At the LDA level, rhombohedral CdZn4S4Se (R3m) shows a ΔE_f of -0.81 eV/atom.

At the r²SCAN+rVV10 level, monoclinic PdGeTe4 (P2/m) shows a ΔE_f of -0.13 eV/atom.

At the r²SCAN+rVV10 level, hexagonal TiNiSi (P-62m) shows a ΔE_f of -0.84 eV/atom.

At the AM05 level, Y2RuZn2 (I4/mmm) (remark: doubtful: it includes the strain energy of another functional's geometry) shows a ΔE_f of -0.23 eV/atom.

At the PBEsol level, orthorhombic BaNiAs2 (Cmcm) shows a ΔE_f of -0.77 eV/atom.

According to PBEsol, tetragonal CdZnSSe (P-4m2) has a ΔE_f of -0.66 eV/atom.

According to HSE06, monoclinic AgAlSTe (Cc) has a ΔE_f of -0.66 eV/atom.

At the HSE06+D3(BJ) level, trigonal Rh3P3I5Cl (P31m) shows a ΔE_f of -0.68 eV/atom.

At the SCAN level, NbVSi (P4/nmm) shows a ΔE_f of -0.65 eV/atom.

According to r2SCAN, cubic La3ScO (Pm-3m) has a ΔE_f of -1.23 eV/atom.

According to r2SCAN, orthorhombic Ca8SeSTe6 (Pmm2) has a ΔE_f of -1.88 eV/atom.

According to HSE06, tetragonal CdPbS2 (P4/mmm) has a ΔE_f of -0.53 eV/atom.

According to r2SCAN, tetragonal Sr2CaGaN3 (P4/mmm) has a ΔE_f of -0.73 eV/atom.

At the HSE06 level, hexagonal YPdAs (P-6m2) (remark: doubtful: it includes the strain energy of another functional's geometry) shows a ΔE_f of -1.40 eV/atom.

At the SOGGA level, orthorhombic IrAuIn2 (Pmmm) shows a ΔE_f of -0.06 eV/atom.

According to PBEsol, orthorhombic VMoN (Imma) has a ΔE_f of -0.74 eV/atom.

At the r2SCAN level, Sr4SeTe3 (Cmmm) shows a ΔE_f of -2.11 eV/atom.

When TiAl3 (I4/mmm) is measured, the formation enthalpy is -146.44 kJ/mol, or -0.37944 eV/atom (298 K). At the rev-vdW-DF2 level, D022 TiAl3 (remark: doubtful: it includes the strain energy of another functional's geometry) shows a ΔE_f of -0.41 eV/atom.

At the r2SCAN level, cubic K2SrCdCl6 (Fm-3m) shows a ΔE_f of -2.10 eV/atom.

At the r2SCAN level, tetragonal ZrRu2Ge (P4/mmm) shows a ΔE_f of -0.60 eV/atom.

According to PET-OMAD-S (machine-learned potential), Ca2Mg2Si3Ge3 (Pm) has a ΔE_f of -0.20 eV/atom.

According to WC, cubic Mg2Sc6BO (Fm-3m) has a ΔE_f of -0.72 eV/atom.

At the RPA@r²SCAN level, CaMgSe2 (R-3m) shows a ΔE_f of -1.89 eV/atom.

According to MS-PBEl, tetragonal LiAgZnGeTe4 (I-4) (remark: doubtful: it includes the strain energy of another functional's geometry) has a ΔE_f of -0.34 eV/atom.